Simulation summary

DD-PBE0 on HSE06 geometries run on diamond cubic Si (Fd-3m), interstitial vanadium (V, which isn't a vacancy), charge +2, spin 3/2, about Td symmetry, nucleus: Si with 4 Si at 2.34 to 2.42 Å and 1 V at 2.48 Å, 2.48 Å from the atom with the most spin, mean of 4 alike finished: net spin on the atom (in its Voronoi cell) = 0.033 electrons
ωB97M-V//ωB97X-D3(BJ) run on the gas-phase dissociation GeH3(OH) → GeH2(OH) + H (remark: not checked against measurements) finished: bond dissociation energy at 0 K = 3.48 eV
B3LYP-D4/C-PCM run on transition state in the aqueous cleavage of the Ge-Si bond of GeH(SiH3)2-SiH3 (a cluster model of SiGe) by water, 3 further explicit waters, in pure water, direct path with no adduct; at this point: Ge-O forms, Ge-Si breaks and 4 H transfers finished: Ge-Si distance (bond to the leaving group) = 3.399 Å, magnitude of the imaginary frequency = 371 cm-1, Ge-O distance (forming bond) = 1.898 Å, angle between the forming bond and the bond to the leaving group = 176 degrees
DFT-r2SCAN run on interstitial La in 42% H a-SiC:H, charge +2, mean over cells' lowest sites (remark: this method missed its lab check; the glass is a bond-switching model; charge or spin leaves the guest in some cells) finished: distance from La to its nearest atom = 2.25 Å
a mean-field microkinetic model on rev-vdW-DF2 (worse than guessing on published processes) run on MoO2F2/SiH4 thermal ALD process for Mo on Mo(110), doses: 10 Pa for 2 s then 100 Pa for 10 s, with 5 s purges (remark: this model missed its lab check; saturation is unsure, as dense layers rebuild the surface; no growth of Mo, with solid Si favoured; that may be false, as this functional puts deposition too far uphill) finished: net Mo growth per cycle (100 °C) = 0.00 atoms/nm², net Mo growth per cycle (200 °C) = 0.00 atoms/nm², net Mo growth per cycle (300 °C) = 0.00 atoms/nm², net Mo growth per cycle (400 °C) = 0.00 atoms/nm²
r2SCAN-D4/SMD//B3LYP-D4 run on HF-induced splitting of the Si–N bond in a water-solvated silicon nitride cluster (Si(NH2)3-N(SiH3)2), 3 further explicit waters, etchant at 1 mol/L, associative path (remark: this method missed its lab check; the change with temperature is unreliable; probably overstates the barrier, as another protonated group would leave first; ωB97M-V's Si-N barriers are far below those from measured etch rates) finished: log10 of the Eyring rate per bond in s⁻¹ (80 °C, 1 mol/L of etchant) = 2.8
HSE06 + Boltzmann transport with a constant relaxation time run on RuAl6 (Cmcm), r2SCAN structure, axes b < a < c (remark: the same calculation in r2SCAN missed its lab check on Hall coefficients for a constant mean free path; a component's sign depends on the scattering that is assumed; so anisotropic that a polycrystal's value can lie far from the mean) finished: ordinary weak-field Hall coefficient at 295 K (negative if electron-like) (field along a) = 0.530 ×10⁻¹⁰ m³/C, ordinary weak-field Hall coefficient at 295 K (negative if electron-like) (field along b) = 8.53 ×10⁻¹⁰ m³/C, ordinary weak-field Hall coefficient at 295 K (negative if electron-like) (field along c) = 21.8 ×10⁻¹⁰ m³/C, ordinary weak-field Hall coefficient at 295 K (negative if electron-like) (averaged over directions) = 10.3 ×10⁻¹⁰ m³/C
CCSD(T)//ωB97X-D3(BJ) run on gas-phase dissociative electron attachment e⁻ + Se(SiMe3)2 → Se(SiMe3) + SiMe3⁻ (remark: not checked against measurements) finished: thermochemical threshold energy at 0 K = 2.67 eV
optB88-vdW//rev-vdW-DF2 run on elementary step SiH3OC(CH3)(CHC(CH3)(O))(ads) → acac(ads) + SiH3(ads) on the Ir(111) surface, acac: acetylacetonate (remark: not checked against measurements; a lower, chelated state may have been missed) finished: reaction energy (each species adsorbed separately) = -0.45 eV
ωB97M-V without VV10//ωB97X-D3(BJ) run on gaseous InCl2(OSiMe3), name: dichloro(trimethylsiloxo)indium finished: dipole moment = 1.58 D
DFT-r2SCAN run on amorphous InGaZnO_x (In/Ga/Zn molar ratio 5/1/3), O atom (neighbours Ga at 1.84 Å (which has 4 O), Zn at 1.96 Å (4 O), In at 2.01 Å (5 O); 2.9 Å from the defect) at an O vacancy holding one H (charge +1; as H on metal; the missing O was bonded to 2 In and 2 Zn; nearest metals Zn at 1.7 Å, In at 2.5 Å, In at 2.7 Å, Zn at 2.8 Å and Ga at 3.1 Å) (remark: not checked against measurements; a learned potential made the glass; includes a lasting rearrangement of the glass; without the cell's charged background, about 0.2 eV higher per unit of positive charge; with the core hole its sign may differ) finished: initial-state O 1s binding-energy shift (relative to its element's mean in the defect-free film) = -0.26 eV, initial-state O 1s binding-energy shift (relative to the same atom without the defect) = -0.52 eV
RPBE//rev-vdW-DF2 run on CH3CH* → CH2CH* + H* on the Al-terminated Al3Ta(110) surface (remark: not checked against measurements) finished: reaction energy (each species adsorbed separately) = 0.76 eV
PBEsol on rescaled r2SCAN geometries run on TiSi2 (titanium silicide) (#70), self-supporting film (orientation (010), thickness 1.24 nm), with a the shortest axis and c the longest, 18 atomic layers, both faces Si-terminated and cut 0.72 Å above the next Ti layer, 300 K, current along [100] (remark: not checked against measurements) finished: ballistic conductance per width (Fermi level shifted by -0.2 eV) = 10.0 G₀/nm, ballistic conductance per width (Fermi level shifted by -0.1 eV) = 9.74 G₀/nm, ballistic conductance per width (Fermi level shifted by +0.1 eV) = 8.41 G₀/nm, ballistic conductance per width (Fermi level shifted by +0.2 eV) = 6.66 G₀/nm
ωB97M(2)//PBE0-D3(BJ) run on gas-phase reaction TiCl3(NMe2) → TiHCl3 + MeN=CH2 (remark: not checked against measurements; the saddle lies below the separated products) finished: activation enthalpy at 298 K (one step) = 219.4 kJ/mol
ωB97M-V/SMD//B3LYP-D4 run on TS1 (aqueous Ge–Si cleavage by HF2⁻, GeH2(OH)-SiH3 cluster model of SiGe), 3 further explicit waters, etchant at 1 mol/L, direct path with no adduct; at this point: Ge-F forms and Ge-Si breaks finished: Ge-Si Wiberg bond order (bond to the leaving group) = 0.18, intrinsic atomic orbital charge on the central Ge = 1.18 e, intrinsic atomic orbital charge on the leaving Si = -0.26 e, Ge-F Wiberg bond order (forming bond) = 0.54
DFT-HSE06 run on zinc-blende AlAs (F-43m), interstitial Zn (remark: a further charge may be stable; a lower state may be missing; this method missed its lab check) finished: highest stable charge = 2 e, lowest stable charge = 0.00 e